Q: What does r2SCAN give for the (110) surface of Nb4CuSiSb2 (I4/mcm) (another cut)?
A: The surface formation energy is 1.10 J m-2.

Task: estimate the VASP (PBEsol with hybrid band edges) result for ZnTe grown in a hydrogen ambient (10^0 bar, 1000 °C, anion share 0.9) with Ag at a doping level of 10^16 cm⁻³ and given a post-growth anneal at 700 °C.
Answer: common logarithm of the number of holes per cubic centimeter 17.80, log₁₀(compensating charge density/cm⁻³) 15.02 and thermodynamic supersaturation -1.27 eV

Q: What does our DFT code (LDA) give for Cl-exposed Si(001) with incorporated Ge at Δμ_Cl = −0.45 eV?
A: The γ is 0.798 J m-2, the surface-clearing potential is -1.02 eV, the margin to a phase boundary is 0.57 eV and the seg. energy is -0.0477 eV.

Task: estimate the HSE06 result for RbNaMg2H6 (P4/mmm).
Answer: theoretical lowest direct bandgap 4.36 eV

Q: What does r2SCAN give for CsAlMo2O8 (P-3m1)?
A: The stabilization energy due to electron self-trapping is 0.86 eV, the electron polaron level below the CBM is 1.99 eV and the Mo-centered electron polaron level depth is 1.99 eV.

Task: estimate the PBE result for a (101)-oriented tetragonal CsCu$_{2}$S$_{2}$ surface (I4/mmm).
Answer: vacuum work function 4.43 eV

Task: estimate the HSE (32% exact exchange) with Kumagai-Oba charge correction result for Sn-doped Al$_{29}$Ga$_{19}$N$_{48}$.
Answer: (+/−) transition level depth 0.410 eV, effective electron correlation energy U -0.278 eV and optical ionization energy 1.89 eV

Task: estimate the r2SCAN ΔSCF with a full core hole result for H–Si–CH2–Si(O)–OCH3 dimers at +1.5% strain.
Answer: O 1s chemical shift 0.18 eV and ΔBE(Si 2p, left atom) 0.55 eV